Computed values

HSE run on Sn_In + H near the a-Al2O3/bixbyite-In2O3(001) interface, distance to interface 1: 0.9 Å, bixbyite In2O3 side (remark: one site in one model; shallow levels aren't counted) finished: q (stable for all E_F in the bixbyite In2O3 gap) = 2 e